Calculations on the F_O-v_Si complex in sinoite (Si₂N₂O) (charge state -2, C1 symmetry) with RPBE at r2SCAN's lattice yield a F–Si bond length at the defect of 1.598 Å.
Calculations on an F atom (bonded to Si, and to Si of the surface; one of 2 alike) of intact adsorbed SiF4 on bare β-Si3N4(0001) (coverage 0.67 per nm²) with r2SCAN+rVV10 (remark: the surface is metastable, as it has a lower form; partly dissociated, with a bond stretched by over 18%; at best metastable, as a reacted form is lower) yield an internuclear distance of the fluorine-silicon bond of 1.87 Å, an adsorbate–surface F–Si bond length of 1.73 Å and a vertical offset Δz from the highest non-H atom of the pre-adsorption surface of 1.2 Å.
Calculations on the Sb_Si-Fᵢ complex in zinc-blende SiGe (ordered alloy host, Cs-symmetric defect with charge 0) with HSE06 at r2SCAN's lattice (remark: the defect has a further local mode, which wasn't calculated) yield a length of the F–Si bond at the defect center in a supercell of 64 lattice sites with single-k-point sampling of 1.815 Å.
Calculations on an F atom (bonded to Si, and to Hf of the surface) of intact adsorbed SiF2 on hydroxylated (-111) surface of monoclinic HfO₂ with 2.3 terminal and 2.3 bridging OH groups per nm² (coverage = 0.76/nm2) with r2SCAN+rVV10 yield an internuclear distance of the fluorine-silicon bond of 1.69 Å, an adsorbate–surface F–Hf bond length of 2.46 Å and a vertical offset Δz from the highest non-H atom of the pre-adsorption surface of 0.7 Å.